DFT results

According to r2SCAN, the (021) face of orthorhombic Al5Co6Ga (Cmmm) (Al termination above Co, Al, Co, Al, Co, Al, Co and Al) has a WF of 4.44 eV.
At the r2SCAN level, the (010) surface of Cr2B3 (Cmcm) (ending in Cr over B) shows a WF of 4.19 eV.
At the r2SCAN+rVV10 level, the (001) face of tetragonal Ba2LiN (P42/nmc) (Li termination above Ba) shows a WF of 3.29 eV.
According to r2SCAN, the (101) face of tetragonal Au2Gd5Sb (I4/mcm) (Au termination above Gd) has a WF of 3.40 eV.
At the r2SCAN level, the (0001) face of rhombohedral CuGaPd2Sc4 (R-3m) (Cu termination above Sc) shows a WF of 3.44 eV.
According to r2SCAN, the (101) face of tetragonal P2Ru2Sr (I4/mmm) (P termination above Ru) has a WF of 4.43 eV.
At the r2SCAN level, the (210) face of cubic N4TaTi3 (Pm-3m) (half a plane of Ti2N2 termination above TiTaN2) shows a WF of 3.03 eV.
At the r2SCAN level, the (110) face of Heusler Co2GaV (Co2GaV termination above Co2GaV) shows a WF of 4.75 eV.
At the r2SCAN level, the (111) face of CsCl-type HgLa (La termination above Hg) shows a WF of 2.46 eV.
According to r2SCAN, the (110) face of tetragonal InNTiZr2 (P4/mmm) (TiInN termination above 2 Zr) has a WF of 3.60 eV.
According to r2SCAN, the (10-11) face of hexagonal B3Co7Sm2 (P6/mmm) (Co (out of CoB) termination above Sm) has a WF of 3.82 eV.
At the r2SCAN+rVV10 level, the (10-11) face of trigonal Pd2Te3 (P-3m1) (half a plane of Pd termination above Te, Te, Pd and Te) shows a WF of 4.91 eV.
According to r2SCAN, the (001) face of orthorhombic Nd2SnZn5 (Cmcm) (half a plane of NdZnSn termination above Zn) has a WF of 3.59 eV.
According to r2SCAN, the (111) face of cubic Fe4NbRu (F-43m) (Ru termination above Fe) has a WF of 4.68 eV.
According to r2SCAN, the (211) face of A15 InNb3 (Nb termination above NbIn) has a WF of 4.01 eV.
At the r2SCAN level, the (101) face of MoSi2-type Ti2Zn (I4/mmm) (half a plane of Zn termination above Ti) shows a WF of 3.96 eV.